Calculated properties

Ge(100)-2×1 with each dimer capped by one OH and one H and all OH aligned along one side of the row, etch step (*Ge)2(*GeH)Ge(OH) + HCl(g) → (*Ge)(*GeH)GeCl(OH) + *GeH (HCl breaking the Ge-Ge back bond), Ge site (starting bonds O 1.80, Ge 2.44, Ge 2.45, Ge 2.52 Å) whose 2.45 Å bond is broken, cell area 1.28 nm² by rev-vdW-DF2//r²SCAN+rVV10 (remark: r2SCAN+rVV10 missed its lab check on barriers; a higher saddle may lie on the way; a lower path may exist; the saddle covers only a later part of the step; the saddle covers only part of the step) => reverse activation barrier 1.45 eV
amorphous InGaZnO4 (a-InGaZnO4), In atom (bonded to 6 O; 3.96 Å from the defect) at an O vacancy (charge +2; the missing O was bonded to 4 Zn; nearest metals Zn at 2.3 Å, Zn at 2.4 Å, Zn at 2.4 Å, Zn at 3.3 Å and Zn at 3.4 Å) by r²SCAN (remark: such values missed their lab check, which had only other elements; a learned potential made the glass) => ¹¹⁵In C_Q 165 MHz, quadrupolar asymmetry 0.46
gaseous LuCl, name: lutetium monochloride by binary-encounter-Bethe (BEB) theory on G0W0 levels//ωB97X-D3(BJ) (remark: not checked against measurements) => total electron ionization cross section at 8 eV 0.358 Å², total electron ionization cross section at 10 eV 1.12 Å², total electron ionization cross section at 12 eV 1.83 Å², total electron ionization cross section at 15 eV 3.35 Å², total electron ionization cross section at 20 eV 5.29 Å², total electron ionization cross section at 30 eV 7.46 Å²
α-cristobalite SiO2(101) with 4.9 single silanols per nm², after adding 2.5 HCl per nm², one impact of a neutral 25 eV Ar atom, incident along the normal, on a line that passes 1.64 Å from O 0.3 Å below the top and 1.97 Å from H at the top, slab at 0 K, depths below the host's highest atom, negative above it by r²SCAN molecular dynamics (remark: the total energy wasn't well conserved; one trajectory, not a mean) => potential energy gained by the system at time 1.2 fs -0.01 eV, potential energy gained by the system at time 7.1 fs 0.01 eV, potential energy gained by the system at time 13 fs 0.05 eV, potential energy gained by the system at time 18.9 fs 0.13 eV, potential energy gained by the system at time 24.9 fs 0.61 eV, potential energy gained by the system at time 30.8 fs 2.07 eV
c-silicon, Ge–Te defect pair (Ge_Si–Te_Si), spin magnetic moments of 1 and 0 μB in charge states +1 and 0, respectively by r²SCAN (remark: depends on the cell's size; such energies were too low in their lab check) => vertical transition energy for radiative electron capture, initial charge state +1 0.09 eV, vertical absorption energy for exciting an electron from the defect at charge 0 to the conduction band 0.11 eV, vertical luminescence energy for valence-band hole capture, initial defect charge 0 0.66 eV, vertical photoionization energy for hole emission from charge state +1 0.69 eV
WS2, recoiling W atom, 2H polytype, bonded to 6 S, 150-atom cell at 0 K, at r2SCAN+rVV10's lattice, kicked about 3° off [10-10], 65° from pointing at a bonded neighbour, on a line that passes 1.4 Å from the W atom 2.8 Å ahead by r²SCAN molecular dynamics => greatest distance of the primary recoil atom from its original site for an initial kinetic energy of 32.6 eV 2.57 Å, greatest distance of the primary recoil atom from its original site for an initial kinetic energy of 35.7 eV 3.00 Å, greatest distance of the primary recoil atom from its original site for an initial kinetic energy of 42.8 eV 3.06 Å, greatest distance of the primary recoil atom from its original site for an initial kinetic energy of 51.4 eV 3.52 Å, greatest distance of the primary recoil atom from its original site for an initial kinetic energy of 61.6 eV 3.84 Å, greatest distance of the primary recoil atom from its original site for an initial kinetic energy of 74 eV 4.08 Å
bare Cu(111), one impact of a neutral 50 eV Ar atom, incident at 55° from the normal, on a line that passes 1.03 Å from Cu at the top and 1.82 Å from Cu at the top, slab at 0 K, depths below the host's highest atom, negative above it by r²SCAN molecular dynamics (remark: one trajectory, not a mean) => total kinetic energy of the slab atoms after 100.5 fs 4.97 eV, total kinetic energy of the slab atoms after 146.4 fs 3.36 eV, total kinetic energy of the slab atoms after 188.2 fs 3.41 eV
anatase (titanium dioxide), Sc dopant on a Ti site (Sc_Ti), spin magnetic moments of 0 and 1 μB in charge states +1 and 0, respectively by r²SCAN + one-dimensional multiphonon theory with HSE06 coupling (remark: the same atoms are lower as another defect; the spin is unsure; may be a broken-symmetry spin state; the carrier changes its orbital on the way; the host also self-traps holes; from an extrapolated curve; such values missed their lab check badly, and real capture can be far faster) => direct nonradiative multiphonon hole capture cross section at T = 300 K, initial charge state 0 1.4e-17 cm²
baddeleyite (zirconia), Se dopant on an O site (Se_O), charge +1, spin 1/2, on the O site with 3 Zr at a mean 2.09 Å, about C1 symmetry, nucleus: Se with 2 O at 2.42 to 2.58 Å and 4 Zr at 2.52 to 2.95 Å, part of the defect and with the most spin by DD-PBE0 on HSE06 geometries (remark: this charge is never the stable one) => local spin population from Voronoi analysis 0.530 electrons
reaction Rh(cod)(Cp)* → Rh(Cp)* + cod* on Rh(211) precovered with 11.2 H per nm², 1.78 nm² cell, cod: 1,5-cyclooctadiene by rev-vdW-DF2 (remark: this method missed its lab check on clean surfaces' barriers; DFT didn't follow the whole path) => transition-state energy relative to the gas-phase reactant -0.60 eV
boron nitride (F-43m, no. 216), Cl dopant on a N site (Cl_N), charge-neutral by HSE06 (remark: from a small supercell, whose images affect the defect strongly) => distance between Cl and its nearest B neighbour 1.81 Å, bond-stretching force constant k between Cl and its nearest B neighbor 9.6 eV/Å², 2nd to 3rd shortest Cl–B interatomic distance 1.82 Å, Cl–B stretching force constant for the 2nd to 3rd nearest B atoms 8.6 eV/Å², d(Cl–B) for the 4th nearest B atom 2.21 Å, Cl–B stretching force constant for the 4th nearest B atom 5.4 eV/Å²
CH3CH(CH3)CH3* → CH3CH(CH2)CH3* + H* on η2-CuAl(001) (Al/Cu-terminated, axis convention b < c < a) by harmonic transition-state theory on optB88-vdW//rev-vdW-DF2 (remark: the same calculation in rev-vdW-DF2 missed its lab check on barriers) => log10(k_f/s⁻¹) at 200 °C -2.1, log10(k_f/s⁻¹) at 300 °C 0.3, log10(k_f/s⁻¹) at 400 °C 2.1, log10 k_b (s⁻¹ per site, unit coverages) at 300 °C -0.7, log10 of the probability of reaction per surface impingement from the gas at 300 °C -10.9
TiSi (Pnma), Cd migration by the vacancy mechanism, on Si's site, paired with a vacancy of Si, axes b < c < a, rich limits set by the pure elements or spontaneous vacancies, ignoring other compounds by r²SCAN (remark: this method missed its lab check; an upper bound; diffusion in real samples may be far faster) => activation energy of diffusion with equilibrium vacancies, Ti-rich 4.25 eV, activation energy of diffusion with equilibrium vacancies, Si-rich 5.86 eV
initially clean Cu2O(111) with 4.8 adsorbed HBr molecules per nm², 1.24 nm² supercell by HSE06//r²SCAN+rVV10 (remark: a rebuilt layer, which a real surface needn't reach) => highest occupied state of the slab's upper half relative to the vacuum level -6.68 eV, conduction band edge of the slab's upper half on the absolute (vacuum) scale -4.74 eV
otherwise clean (110)-oriented GaSb surface, reaction CH3* → CH2* + H* (decomposition of an adsorbed fragment; the group's H moves to a surface Ga atom that is two bonds from its site, and its C atom bonds to a surface Sb atom that is bonded to its site) at two bonded surface atoms (Ga-CH3 and Sb-H), 1.58 nm² supercell by r²SCAN+rVV10 (remark: a structure isn't fully relaxed) => ΔE_ZPE of activation -0.20 eV
the reaction N2H4* → 2 NH2* on Mo(321) precovered with 2.4 (Cp) per nm², 1.67 nm² cell by rev-vdW-DF2 (remark: this method missed its lab check on clean surfaces' barriers; the layer has a lower arrangement that the search missed; the clean surface's cell may differ in width) => coverage-induced shift of the transition-state energy from its clean-surface value, both relative to the gas phase 0.60 eV
the aqueous cleavage of the Si-O bond of Si(OH)F2-OSiH3 (a cluster model of SiO2) by H3PO4, no further explicit waters, etchant at 1 mol/L, associative path by r²SCAN-D4/SMD//B3LYP-D4 (remark: this method missed its lab check; the change with temperature is unreliable) => log10 of the pseudo-first-order Eyring rate constant per bond in s⁻¹ at 80 °C and 1 mol/L etchant 3.8, log10 of the pseudo-first-order Eyring rate constant per bond in s⁻¹ at 160 °C and 1 mol/L etchant 3.8
gas-phase formation of SiHCl(CH3)2 and Si(CH3)4 from SiH(CH3)3 and SiCl(CH3)3 via ligand exchange by transition-state theory with Eckart tunneling on PW6B95-D3(BJ)//ωB97X-D3(BJ) (remark: not checked against measurements) => log10 k_HPL at 100 °C (k in cm³/molecule/s) -46.4, log10 k_HPL at 200 °C (k in cm³/molecule/s) -39.9, log10 k_HPL at 300 °C (k in cm³/molecule/s) -35.6, log10 k_HPL at 400 °C (k in cm³/molecule/s) -32.5
amorphous HfO2 film with TaN(001) top and bottom electrodes and 4.8 × 10¹⁴ cm⁻² of extra oxygen, Ta atom (bonded to 1 O at 2.07 Å, 5 N at 2.16 to 2.33 Å and 1 Ta at 2.84 Å; bonded to the added O; 1.7 Å into the electrode from the electrode's outer plane) at interstitial O (3.2 Å into the electrode from the electrode's outer plane) in a stack by r²SCAN ΔSCF (remark: atoms' shifts narrowly missed their lab check; one small model of the interface; the stack has a lower, rebuilt form; includes a wider rearrangement of the stack) => Ta 4f BE shift vs. the same atom without the defect -0.72 eV
bare tetragonal SrTiO3(001), SrO-ended, ordered monolayer of the phosphonic acid C4H11O3P (R-PO(OH)2 → RPO3H* + H*, R = butyl, H* on a surface anion), 4.95 molecules/nm², 3 per cell by optB88-vdW on rev-vdW-DF2 geometries (remark: not checked against measurements) => energy change per molecule on reaction of the gas with the uncoated surface (negative if energy is released) -3.22 eV
vacancy-compensated Li-doped Pca2₁ HfO2, Li on 6.25% of cation sites and vacancies on 4.69% of O sites, fully relaxed, one Hf30Li2O61 SQS, uniform switching through the tetragonal P4_2/nmc structure by HSE06 on r²SCAN+rVV10 geometries (remark: not checked against measurements; the tetragonal structure is distorted) => ferroelectric switching energy barrier 19.8 meV per formula unit
gas-phase formation of In(CH3)2Cl and Al(CH3)2Cl from In(CH3)Cl2 and Al(CH3)3 via ligand exchange by PW6B95-D3(BJ)//ωB97X-D3(BJ) (remark: not checked against measurements) => reaction enthalpy ΔH_r (298 K) -42.5 kJ/mol
surface step ZrBr2* + H* → ZrBr* + HBr* on ZrSi2(021) (Si termination, cell setting c < a < b) by RPBE//rev-vdW-DF2 (remark: this method puts whole depositions too far uphill) => ΔE_r (each adsorbed species calculated separately) 1.89 eV
molybdenum disulfide, Mo recoil, 2H form, struck atom bound to 6 sulfur atoms, supercell of 150 atoms at 0 K on the r2SCAN+rVV10 lattice, initial momentum approx. 3° off [-1010] and 38° off the direction toward a bonded neighbour, its line passing 1.5 Å from the S site 1.9 Å further on by r²SCAN molecular dynamics (remark: not checked against measurements; from the kinematics of one head-on collision with a free atom) => lowest H ion impact energy that can deliver the threshold recoil for any residual damage 996 eV, lowest He ion impact energy that can deliver the threshold recoil for any residual damage 267 eV, lowest B ion impact energy that can deliver the threshold recoil for any residual damage 113 eV, lowest F ion impact energy that can deliver the threshold recoil for any residual damage 74.3 eV, lowest Ar ion impact energy that can deliver the threshold recoil for any residual damage 49.4 eV, lowest As ion impact energy that can deliver the threshold recoil for any residual damage 41.6 eV
hafnium nitride (Fm-3m, no. 225), freestanding 0.68-nm-thick (100)-oriented thin film, conduction along [001] at 300 K, 3 atomic planes thick by RPBE on rescaled r²SCAN geometries (remark: not checked against measurements) => width-normalized ballistic conductance 7.70 G₀/nm, specific ballistic conductance G_b/A 0.873 ×10¹⁵ S/m², (G_bal/A)/(G_bal/A)_bulk 0.838, conductivity relative to bulk at the same constant relaxation time 0.692
cubic BN (F-43m) doped with Ge on 3.12% of the N sites (2.7×10²¹ cm⁻³), periodically repeated neutral impurity with 3m point symmetry, at the pure host's r2SCAN lattice constants, SOC not included by LAK on r²SCAN geometries (remark: not checked against measurements; another form is close in energy, and other methods may prefer it) => computed mean energy of the second-lowest minority-spin impurity band in the gap above the valence band edge 3.24 eV, computed E_min − E_VBM of the second-lowest minority-spin in-gap impurity band 2.97 eV, computed E_top − E_VBM of the second-lowest minority-spin impurity band in the gap 3.51 eV, filling fraction of the second-lowest in-gap impurity band in the minority-spin channel 0.0 %, Ge-projected weight of the second-lowest minority-spin IB in the gap 35 %, 2nd-lowest minority-spin in-gap IB weight on Ge's neighbors 30 %
Zr(NEtMe)4 adsorbed on GaN(0001), with OH on three in four of the top Ga atoms and H2O on the rest, non-dissociative adsorption, θ = 0.95 nm⁻² by HSE06-D3//r²SCAN+rVV10 (remark: not checked against measurements; the slab has an unscreened polarization field; the surface is metastable, as it has a lower form; at best metastable, as a reacted form is lower in r2SCAN+rVV10) => adsorption energy (negative if bound) -1.01 eV
non-crystalline Ga-Zn oxide of metal composition Ga:Zn = 2:1, Ga atom (neighbours O at 1.82, 1.82, 1.84 and 1.97 Å; nearest metal Zn at 3.06 Å; 5.07 Å from the defect) at an O vacancy holding one H (charge 0; as H on metal; the missing O was bonded to 2 Ga and 1 Zn; nearest metals Ga at 1.8 Å, Zn at 2.0 Å, Ga at 2.4 Å, Ga at 2.6 Å and Zn at 3.2 Å) by LAK on r²SCAN geometries (remark: a learned potential made the glass; it may ionize in a larger cell; this form is never the stable one in HSE06) => integrated s spin density within the atom's PAW sphere 0.006 electrons, α minus β p-electron population in the atom's PAW sphere 0.003 electrons, l = 2 spin population in the atom's PAW augmentation sphere 0.001 electrons
amorphous Ga-Zn-O (Ga:Zn = 1:2) containing one interstitial O2 molecule, at a site beside a void where it rests at charge 0 as a triplet O2 molecule, O–Zn bonds of 2.46 Å and 2.36 Å, Fermi level at the conduction band minimum, against O2 gas by HSE06 (remark: a learned potential made the glass; not checked against measurements, and a related check on crystals missed; without dispersion; one site in one model) => E^f (q = 0) 0.82 eV, E^f (q = -1) -0.40 eV, E^f (q = -2) -1.05 eV
m-hafnium oxide, F–S defect pair (F_O–S_O), charge 0, spin 1/2, on the O site with 3 Hf at a mean 2.08 Å and the O site with 3 Hf at a mean 2.08 Å, about C1 symmetry, nucleus: O with 4 Hf at 2.12 to 2.28 Å, 2.14 Å from the atom with the most spin by HSE06 (remark: this charge is never the stable one) => ¹⁷O principal hyperfine coupling constant (smallest in magnitude) 5.75 MHz, ¹⁷O A-tensor eigenvalue of intermediate magnitude 8.38 MHz, largest-magnitude principal value of the ¹⁷O hyperfine tensor -14.0 MHz, core spin-polarisation contribution to A_iso(¹⁷O) 3.45 MHz
non-crystalline In–Ga–Zn oxide with [In]:[Ga]:[Zn] = 3:1:1, Zn atom (bonded to 4 O; 3.64 Å from the defect) at an O vacancy with one H 2.8 Å away (charge -1; as H on metal; the missing O was bonded to 3 In; the metals nearest to the vacant site are In at 1.6 Å, In at 1.8 Å, In at 2.3 Å, In at 3.2 Å and Ga at 3.6 Å) by HSE06 on r²SCAN geometries (remark: such values missed their lab check; a learned potential made the glass; it may ionize in a larger cell; metals trap two of the electrons, and in HSE06 such forms are almost never as stable as charge +1) => ⁶⁷Zn quadrupole coupling C_Q (eQV_zz/h) 24.4 MHz
non-crystalline In-Ga oxide of metal composition In:Ga = 2:1, In atom (bonded to 5 O and 1 H; to 6 O without the defect; 2.21 Å from the defect) at an O vacancy holding two H (charge 0; as two H on metals; the missing O was bonded to 4 In; nearest metals In at 2.2 Å, In at 2.2 Å, In at 2.3 Å, In at 2.4 Å and Ga at 3.7 Å) by LAK on r²SCAN geometries (remark: such values missed their lab check, which had only other elements; a learned potential made the glass) => ¹¹⁵In C_Q -172 MHz